Computed values

According to PBE0-D3(BJ)//ωB97X-D3(BJ), the gas-phase dissociative electron attachment e⁻ + CrO2(NEtMe)2 → CrO2(NEtMe) + NEtMe⁻ (remark: not checked against measurements; the double hybrid and the other functionals disagree) has a thermochemical threshold energy at 0 K of 1.73 eV.
At the B2GP-PLYP-D3(BJ)//ωB97X-D3(BJ) level, the gas-phase dissociative ionization e⁻ + TeMe(NHtBu) → Te(NHtBu) + CH3⁺ + 2 e⁻ (remark: not checked against measurements) shows a thermochemical threshold energy at 0 K of 11.84 eV.
At the ωB97M-V//ωB97X-D3(BJ) level, the gas-phase ion-pair formation e⁻ + AsH(NEtMe)2 → As(NEtMe)2⁺ + H⁻ + e⁻ (remark: not checked against measurements) shows a thermochemical threshold energy at 0 K of 7.81 eV.
At the PBE0-D3(BJ)//ωB97X-D3(BJ) level, the gas-phase ion-pair formation e⁻ + NiH(dmamp) → NiH⁻ + dmamp⁺ (rearranged) + e⁻ (dmamp: 1-dimethylamino-2-methyl-2-propoxo) (remark: not checked against measurements; a ground state's spin is unsure) shows a thermochemical threshold energy at 0 K of 7.91 eV.
According to PBE0-D3(BJ)//ωB97X-D3(BJ), BCl2(hfac) + e⁻ → BCl2 + hfac⁻ (gas-phase DEA) (hfac: hexafluoroacetylacetonato) (remark: not checked against measurements) has a thermochemical threshold energy at 0 K of 1.41 eV.
According to B2GP-PLYP-D3(BJ)//ωB97X-D3(BJ), the gas-phase dissociative ionization e⁻ + ScCl2(SMe) → ScCl2 + SMe⁺ (rearranged) + 2 e⁻ (remark: not checked against measurements) has a thermochemical threshold energy at 0 K of 11.79 eV.
According to PBE0-D3(BJ)//ωB97X-D3(BJ), the gas-phase ion-pair formation e⁻ + NiMe2(tmeda) → NiMe(tmeda)⁺ + CH3⁻ + e⁻ (tmeda: tetramethylethylenediamine) (remark: not checked against measurements) has a thermochemical threshold energy at 0 K of 7.13 eV.
According to ωB97M-V//ωB97X-D3(BJ), the gas-phase dissociative ionization e⁻ + MnCp(CO)(OH2) → MnCp(CO) + H2O⁺ + 2 e⁻ (remark: not checked against measurements; a ground state's spin is unsure) has a thermochemical threshold energy at 0 K of 12.78 eV.
At the PBE0-D3(BJ)//ωB97X-D3(BJ) level, the gas-phase ion-pair formation e⁻ + FeCpMe(CO)2 → FeCp(CO)2⁺ + CH3⁻ + e⁻ (remark: not checked against measurements) shows a thermochemical threshold energy at 0 K of 8.76 eV.
At the B2GP-PLYP-D3(BJ)//ωB97X-D3(BJ) level, the gas-phase dissociative ionization e⁻ + ScCp2(SH) → ScCp2⁺ + SH + 2 e⁻ (remark: not checked against measurements) shows a thermochemical threshold energy at 0 K of 9.05 eV.
According to ωB97M-V//ωB97X-D3(BJ), the gas-phase dissociative ionization e⁻ + V(tBu)Cl3 → V(tBu)Cl2 + Cl⁺ + 2 e⁻ (remark: not checked against measurements) has a thermochemical threshold energy at 0 K of 16.31 eV.
At the CCSD(T)//ωB97X-D3(BJ) level, the gas-phase dissociative electron attachment e⁻ + VH(NHMe)3 → VH(NHMe)2 + NHMe⁻ (remark: not checked against measurements; some of this molecule's thresholds have a large triples correction) shows a thermochemical threshold energy at 0 K of 2.96 eV.